First-principles data

Compound & Symmetry & Method & Result \\
\hline
Zn$_{4}$Rh$_{5}$Ni & P4/mmm & r2SCAN meta-GGA & elastic constant (C11) 259 GPa; elastic constant (C12) 170 GPa; elastic constant (C13) 170 GPa; elastic constant (C33) 261 GPa; elastic constant (C44) 120 GPa; elastic constant (C66) 122 GPa \\
manganese metagermanate & Pmma & r²SCAN+U & elastic constant (C11) 346 GPa; elastic constant (C12) 89.7 GPa; elastic constant (C13) 137 GPa; elastic constant (C22) 396 GPa; elastic constant (C23) 70.6 GPa; elastic constant (C33) 392 GPa \\
Ni$_{8}$MnMg$_{3}$ & R3m & r2SCAN meta-GGA & elastic constant (C11) 247 GPa; elastic constant (C12) 95.0 GPa; elastic constant (C13) 86.4 GPa; elastic constant (C33) 256 GPa; elastic constant (C44) 67.1 GPa; elastic constant (C14) -12.1 GPa \\
CoMn2O4 & I41/amd & r²SCAN+U & elastic constant (C11) 297 GPa; elastic constant (C12) 90.0 GPa; elastic constant (C13) 114 GPa; elastic constant (C33) 187 GPa; elastic constant (C44) 65.3 GPa; elastic constant (C66) 34.2 GPa \\
titanium monotelluride & P4/nmm & r²SCAN+rVV10 & elastic constant (C11) 158 GPa; elastic constant (C12) 46.7 GPa; elastic constant (C13) 19.5 GPa; elastic constant (C33) 46.9 GPa; elastic constant (C44) 20.8 GPa; elastic constant (C66) 78.3 GPa \\
Ni$_{3}$CoGe$_{4}$ & Pm & r2SCAN meta-GGA & elastic constant (C46) -2.4 GPa \\
VKTeO$_{5}$ & P2$_{1}$/c & r2SCAN meta-GGA & elastic constant (C46) 6.3 GPa \\
Ag4MnSb2S6 & P21/c & r2SCAN meta-GGA & elastic constant (C11) 70.8 GPa; elastic constant (C12) 29.3 GPa; elastic constant (C13) 28.9 GPa; elastic constant (C22) 89.7 GPa; elastic constant (C23) 36.0 GPa; elastic constant (C33) 55.2 GPa \\